Simulation summary

compound, case, functional, remark, bond length d(O-Ru) [Å], O–Ga(surf) bond length [Å], O–In(surf) bond length [Å], height z (z = 0 at the top heavy atom of the adsorbate-free surface) [Å]
clean (110)-oriented In0.5Ga0.5As surface, "O atom (bonded to Ru, and to Ga and In of the surface) of intact adsorbed RuO4, adsorbate coverage of 0.69 per nm²", r²SCAN+rVV10, the alloy is an ordered stand-in; a bond of the surface opens, 1.88, 1.96, 2.30, -0.8